Calculated properties

monoclinic As2BaO8Sn (0 0 1) in C2/m, outermost layer a half-occupied layer of Ba, subsurface O, from the bulk band edges
functional: r2SCAN
electron affinity: 1.10 eV

monoclinic AgCaSbTe3 in P21/m, Co_Sb center
functional: r2SCAN+rVV10 with HSE06 band edges
remark: further charges may be stable
zero phonon line (hole capture at charge -2): 0.66 eV
relaxation energy (hole capture at charge -2): 0.25 eV
mean phonon energy (hole capture at charge -2): 12 meV
lower bound on the Huang Rhys factor (hole capture at charge -2): 20.8
classical barrier to nonradiative capture (hole capture at charge -2): 0.17 eV
emission peak if radiative (hole capture at charge -2): 0.41 eV

monoclinic Ba3In2P4 (0 0 1) in C2/c, outermost layer a half-occupied layer of Ba, subsurface In, from the bulk band edges
functional: HSE06
electron affinity: 1.84 eV

ScInS2 in R-3m, (0001) surface, ending in half a plane of In over S, from the bulk band edges
functional: HSE06
ionization potential: 4.26 eV

tetragonal ordered Ga0.5Al0.5P (1 1 0) in I-42d, outermost layer GaAlP2, subsurface GaAlP2
functional: r2SCAN
surface energy: 0.98 J/m²

Ni2Si0.875Ge0.125O4 in Fd-3m, disordered solid solution
functional: r2SCAN+U
mean nearest neighbour distances (Si–O): 1.66 Å
mean nearest neighbour distances (Ge–O): 1.77 Å

orthorhombic Mg3O8V2 (1 3 0) in Cmce, outermost layer O (out of MgO2), subsurface MgO (out of MgVO), a half-occupied layer of O, V (out of MgVO), O, MgO (out of MgO2) and O, from the bulk band edges
functional: r2SCAN
ionization potential: 8.67 eV

monoclinic InS4Sb (0 0 1) in P2/m, outermost layer 2 S, subsurface InSb, from the bulk band edges
functional: r2SCAN+rVV10
electron affinity: 6.03 eV

rhombohedral KO2Tl in R-3m, F_O center
functional: HSE06
remark: further charges may be stable
transition level above valence band (+1/0): 2.05 eV
transition level below conduction band (+1/0): 0.03 eV

GdTi0.25Ga0.75O3 in Pnma, random alloy
functional: r2SCAN+U
mean sizes of spin moments in atomic spheres (Gd): 6.85 μB
mean sizes of spin moments in atomic spheres (Ti): 0.65 μB

diamond-cubic Ge, P_Ge-O_i associate
functional: HSE06
binding energy (positive if they attract) (P_Ge(+1) + O_i(0) → P_Ge–O_i(+1)): 0.53 eV

orthorhombic B3CrNi (0 1 0) in Cmcm, outermost layer Ni, subsurface B
functional: r2SCAN
moment within spheres of topmost atoms (Cr): 1.68 μB

cubic In2MgS4 (1 0 0) in Fd-3m, outermost layer a half-occupied layer of Mg, subsurface In2S4, from the bulk band edges
functional: HSE06
ionization potential: 6.96 eV

A-site-ordered perovskite BaLaCo2O6 in P4/mmm, Ba and La on each other's sites, charge: 0
functional: r2SCAN+U
energy to exchange two nearby atoms: 0.56 eV

AuAlIn in Fm-3m, disordered solid solution
functional: r2SCAN
formation energy: -0.34 eV per atom

orthorhombic HfO2 in Pca21, F_O-V_O associate
functional: PBE0
binding energy (positive if they attract) (F_O(+1) + v_O(+2) → F_O–v_O(+3)): -0.27 eV
binding energy (positive if they attract) (F_O(+1) + v_O(+1) → F_O–v_O(+2)): -0.16 eV
binding energy (positive if they attract) (F_O(+1) + v_O(0) → F_O–v_O(+1)): -0.01 eV
binding energy (positive if they attract) (F_O(+1) + v_O(-1) → F_O–v_O(0)): 0.24 eV
binding energy (positive if they attract) (F_O(+1) + v_O(-2) → F_O–v_O(-1)): 0.47 eV
binding energy (positive if they attract) (F_O(-1) + v_O(-2) → F_O–v_O(-3)): 0.86 eV